Calculated properties

an isolated slab with 5 metal-atom layers built from bulk ferroelectric Pca21 Hf0.5Zr0.5O2 in the (111) orientation (polar axis c, Hf and Zr in alternate planes, with 1 × (3 O replaced by 2 N) on each face per 45 Å² cell) was studied in r2SCAN+rVV10 (remark: not checked against measurements), where its ⟨M–O⟩ bond length of 2-coordinated O at the positive polar (P⁺) termination equals 1.99 Å, its mean Bader partial charge on oxygen atoms bridging 2 cations at the face toward which the polarization points equals -1.29 e, its ⟨M–O⟩ bond length of 3-coordinated O at the positive polar (P⁺) termination equals 2.17 Å, its mean Bader partial charge on oxygen atoms bridging 3 cations at the face toward which the polarization points equals -1.36 e, its ⟨M–O⟩ bond length of 4-coordinated O at the positive polar (P⁺) termination equals 2.15 Å and its mean Bader partial charge on oxygen atoms bridging 4 cations at the face toward which the polarization points equals -1.34 e.